At the DFT-PBEsol level, a W substitutional on Si (W_Si) in zinc blende SiC (net charge +2 e) (remark: from a small supercell, whose images affect the defect strongly) shows a separation between the tungsten atom and each of its 4 nearest carbon atoms of 1.96 Å and a longitudinal force constant ΦL(W–C) for the 4 C atoms nearest to W of 19.6 eV/Å².